Computed values

the Al atom adsorbed on the Al termination of CsCl-type RhAl(210) (ideal bulk truncation, energetically most favorable termination) was studied in RPBE + transition-state theory with r2SCAN vibrations (remark: the same calculation in r2SCAN missed its lab check on pure metals' adatoms), where its base-10 logarithm of the defect diffusion coefficient (cm²/s) parallel to [001] at 300 °C equals -4.8, its log10 of the surface mass-transport diffusivity δD (cm³/s) at 100 °C along [001], stoichiometric crystal equals -29.7, its log10 of the surface mass-transport diffusivity δD (cm³/s) at 300 °C along [001], stoichiometric crystal equals -22.9 and its log10 of the surface mass-transport diffusivity δD (cm³/s) at 400 °C along [001], stoichiometric crystal equals -21.0.
Within RPBE + transition-state theory with r2SCAN vibrations, Rh–Si vacancy pair in RhSi [No. 198] (remark: the same calculation in r2SCAN missed its lab check on diffusion in compounds; a lower path may exist) is found to have a lg D of the migrating defect, D in cm² s⁻¹, 300 °C of -13.1.
The gold self-interstitial in AlAu [No. 11] (β = 92°) was studied in r2SCAN + transition-state theory with r2SCAN vibrations (remark: this method missed its lab check on diffusion in compounds), where its log₁₀(D_def/(cm² s⁻¹)) at 300 °C across (100) equals -9.8.
Hf-Si divacancy in HfSi [Pnma] was studied in r2SCAN + transition-state theory with r2SCAN vibrations (remark: this method missed its lab check on diffusion in compounds), where its lg D of the migrating defect in the [010] direction (b axis), D in cm² s⁻¹, 300 °C equals -18.0.
Within PBEsol + transition-state theory with r2SCAN vibrations, the Pt vacancy on Al/Pt-terminated fluorite PtAl2(110) (ideal, unreconstructed surface) (remark: the same calculation in r2SCAN missed its lab check on pure metals' adatoms; a lower path may exist; may not be converged with the cell's size; this ideal face wouldn't be stable in equilibrium) is found to have a base-10 logarithm of the defect diffusion coefficient (cm²/s) parallel to [-110] at 300 °C of -15.0, a log10 of the surface mass-transport diffusivity δD (cm³/s) at 100 °C along [-110], stoichiometric crystal of -39.4, a log10 of the surface mass-transport diffusivity δD (cm³/s) at 300 °C along [-110], stoichiometric crystal of -28.6 and a log10 of the surface mass-transport diffusivity δD (cm³/s) at 400 °C along [-110], stoichiometric crystal of -25.6.
An aluminum-site vacancy in HfAl3 [No. 139] (Strukturbericht D0_22) was studied in r2SCAN + transition-state theory with r2SCAN vibrations (remark: this method missed its lab check on diffusion in compounds), where its log10 D_defect (cm²/s) at 300 °C, in-plane (⊥ c) equals -11.9.
Within RPBE + transition-state theory with r2SCAN vibrations, a single Ta vacancy at the mixed Si/Ta-terminated Ta2Si(101) surface (CuAl2 type) (ideal bulk truncation, energetically most favorable termination) (remark: the same calculation in r2SCAN missed its lab check on pure metals' adatoms; uses lower magnetic states in which it wasn't relaxed; this ideal face wouldn't be stable in equilibrium) is found to have a base-10 logarithm of the defect diffusion coefficient (cm²/s) parallel to [-1-11] at 300 °C of -22.8.
the Pd atom adsorbed on the Pd termination of Fe2P-type Pd2Si(11-20) (ideal bulk truncation, energetically most favorable termination) was studied in PBEsol + transition-state theory with r2SCAN vibrations (remark: the same calculation in r2SCAN missed its lab check on pure metals' adatoms; the vibrations may not be converged with the k-points; a lower path may exist; this ideal face wouldn't be stable in equilibrium; the crystal distorts easily, so it may depend on the cell; may be far off, as the crystal is nearly unstable; an unusually small prefactor, for which the harmonic approximation is untested), where its log10[Dd (cm²/s)] across [001] at T = 300 °C equals -15.1.
Within r2SCAN + transition-state theory with r2SCAN vibrations, Si on Hf's site paired with one Hf vacancy in HfSi2 [Cmcm] (remark: this method missed its lab check on diffusion in compounds; a lower path may exist) is found to have a log10 of the defect diffusion coefficient along the c axis in cm²/s at 300 °C of -32.4.
Within r2SCAN + transition-state theory with r2SCAN vibrations, the scandium self-interstitial in ScAl3 [No. 221] (remark: this method missed its lab check on diffusion in compounds; its lowest form is Sc on Al's site plus Al interstitial) is found to have a lg D of the migrating defect, D in cm² s⁻¹, 300 °C of -9.0.
Within r2SCAN + transition-state theory with r2SCAN vibrations, a titanium-site vacancy in TiSi2 [No. 63] (remark: this method missed its lab check on diffusion in compounds; a lower path may exist) is found to have a log10 of the defect diffusion coefficient along the c axis in cm²/s at 300 °C of -36.8.
Within PBEsol + transition-state theory with r2SCAN vibrations, the Mo adatom on Mo/Si-terminated A15 Mo3Si(211) (ideal cut, lowest-energy termination) (remark: the same calculation in r2SCAN missed its lab check on pure metals' adatoms; this ideal face wouldn't be stable in equilibrium) is found to have a base-10 logarithm of the defect diffusion coefficient (cm²/s) parallel to [01-1] at 300 °C of -18.3, a log10 of the surface mass-transport diffusivity δD (cm³/s) at 100 °C along [01-1], stoichiometric crystal of -46.4, a log10 of the surface mass-transport diffusivity δD (cm³/s) at 300 °C along [01-1], stoichiometric crystal of -33.6 and a log10 of the surface mass-transport diffusivity δD (cm³/s) at 400 °C along [01-1], stoichiometric crystal of -30.0.
the Al adatom on Al-terminated D023 Al3Zr(112) (ideal bulk truncation, energetically most favorable termination) was studied in RPBE + transition-state theory with r2SCAN vibrations (remark: the same calculation in r2SCAN missed its lab check on pure metals' adatoms), where its base-10 logarithm of the defect diffusion coefficient (cm²/s) parallel to [-110] at 300 °C equals -3.7, its log10 of the surface mass-transport diffusivity δD (cm³/s) at 100 °C along [-110], stoichiometric crystal equals -20.4, its log10 of the surface mass-transport diffusivity δD (cm³/s) at 300 °C along [-110], stoichiometric crystal equals -16.5 and its log10 of the surface mass-transport diffusivity δD (cm³/s) at 400 °C along [-110], stoichiometric crystal equals -15.5.
Within r2SCAN + transition-state theory with r2SCAN vibrations, Pt–Al vacancy pair in AlPt [No. 198] (remark: this method missed its lab check on diffusion in compounds; a lower path may exist) is found to have a lg D of the migrating defect, D in cm² s⁻¹, 300 °C of -13.0.
the Si adatom on the FeB-type TiSi(001) surface with mixed Si/Ti termination (ideal bulk truncation, energetically most favorable termination) was studied in r2SCAN + transition-state theory with r2SCAN vibrations (remark: this method missed its lab check on pure metals' adatoms; this ideal face wouldn't be stable in equilibrium), where its log10[Dd (cm²/s)] across [010] at T = 300 °C equals -16.0.
Within PBEsol + transition-state theory with r2SCAN vibrations, the Cu vacancy on Al/Cu-terminated D513 Cu2Al3(11-20) (ideal cut) (remark: the same calculation in r2SCAN missed its lab check on pure metals' adatoms; this ideal face wouldn't be stable in equilibrium) is found to have a base-10 logarithm of the defect diffusion coefficient (cm²/s) parallel to [001] at 300 °C of -11.7, a log10 of the surface mass-transport diffusivity δD (cm³/s) at 100 °C along [001], stoichiometric crystal of -30.4, a log10 of the surface mass-transport diffusivity δD (cm³/s) at 300 °C along [001], stoichiometric crystal of -23.0 and a log10 of the surface mass-transport diffusivity δD (cm³/s) at 400 °C along [001], stoichiometric crystal of -20.9.
Within r2SCAN + transition-state theory with r2SCAN vibrations, the vacancy left by removing one Sc atom from the Sc/Si-terminated (001) surface of CrB-type ScSi (ideal, unreconstructed surface) (remark: this method missed its lab check on pure metals' adatoms; a lower path may exist) is found to have a base-10 logarithm of the defect diffusion coefficient (cm²/s) parallel to [100] at 300 °C of -15.7, a log10 of the surface mass-transport diffusivity δD (cm³/s) at 100 °C along [100], stoichiometric crystal of -46.3, a log10 of the surface mass-transport diffusivity δD (cm³/s) at 300 °C along [100], stoichiometric crystal of -33.5 and a log10 of the surface mass-transport diffusivity δD (cm³/s) at 400 °C along [100], stoichiometric crystal of -29.9.
Within PBEsol + transition-state theory with r2SCAN vibrations, the homoepitaxial Ru adatom on hcp Ru(10-12) (ideal bulk truncation, energetically most favorable termination) (remark: the same calculation in r2SCAN missed its lab check) is found to have a log10[Dd (cm²/s)] across [010] at T = 300 °C of -19.8, a log10[δs Ds (cm³/s)] across [010] at T = 100 °C of -42.6, a log10[δs Ds (cm³/s)] across [010] at T = 300 °C of -31.0 and a log10[δs Ds (cm³/s)] across [010] at T = 400 °C of -27.9.
Within RPBE + transition-state theory with r2SCAN vibrations, a single Ni vacancy at the mixed Al/Ni-terminated NiAl(110) surface (CsCl type) (ideal, unreconstructed surface) (remark: the same calculation in r2SCAN missed its lab check on pure metals' adatoms) is found to have a base-10 logarithm of the defect diffusion coefficient (cm²/s) parallel to [001] at 300 °C of -17.3, a log10 of the surface mass-transport diffusivity δD (cm³/s) at 100 °C along [001], stoichiometric crystal of -43.4, a log10 of the surface mass-transport diffusivity δD (cm³/s) at 300 °C along [001], stoichiometric crystal of -31.4 and a log10 of the surface mass-transport diffusivity δD (cm³/s) at 400 °C along [001], stoichiometric crystal of -28.0.
Within PBEsol + transition-state theory with r2SCAN vibrations, Al–vacancy pair on the V sublattice in VAl3 [No. 139] (Strukturbericht D0_22) (remark: the same calculation in r2SCAN missed its lab check on diffusion in compounds; uses lower magnetic states in which it wasn't relaxed) is found to have a log10 D_defect (cm²/s) at 300 °C, in-plane (⊥ c) of -32.3.
Within PBEsol + transition-state theory with r2SCAN vibrations, an aluminum-site vacancy in AlCu [No. 12] (β = 125°) (remark: the same calculation in r2SCAN missed its lab check on diffusion in compounds; its lowest form is Cu vacancy plus Cu on Al's site) is found to have a log10 Dd ∥ a (defect diffusivity in cm²/s, T = 300 °C) of -11.2.
Within PBEsol + transition-state theory with r2SCAN vibrations, substitutional Si on the Ta sublattice paired with a single Ta vacancy in TaSi2 [No. 180] (remark: the same calculation in r2SCAN missed its lab check on diffusion in compounds; a lower path may exist) is found to have a log10 D_defect (cm²/s) at 300 °C, in-plane (⊥ c) of -44.9.
W_ad on bcc-W(110) (ideal, unreconstructed surface) was studied in r2SCAN + transition-state theory with r2SCAN vibrations (remark: this method missed its lab check), where its log10[Dd (cm²/s)] across [001] at T = 300 °C equals -11.0, its log10[δs Ds (cm³/s)] across [001] at T = 100 °C equals -40.5, its log10[δs Ds (cm³/s)] across [001] at T = 300 °C equals -29.8 and its log10[δs Ds (cm³/s)] across [001] at T = 400 °C equals -26.9.
a single Si vacancy at the mixed Hf/Si-terminated Hf2Si(101) surface (CuAl2 type) (ideal bulk truncation, energetically most favorable termination) was studied in PBEsol + transition-state theory with r2SCAN vibrations (remark: the same calculation in r2SCAN missed its lab check on pure metals' adatoms; this ideal face wouldn't be stable in equilibrium), where its base-10 logarithm of the defect diffusion coefficient (cm²/s) parallel to [-1-11] at 300 °C equals -21.4, its log10 of the surface mass-transport diffusivity δD (cm³/s) at 100 °C along [-1-11], stoichiometric crystal equals -58.3, its log10 of the surface mass-transport diffusivity δD (cm³/s) at 300 °C along [-1-11], stoichiometric crystal equals -40.9 and its log10 of the surface mass-transport diffusivity δD (cm³/s) at 400 °C along [-1-11], stoichiometric crystal equals -36.1.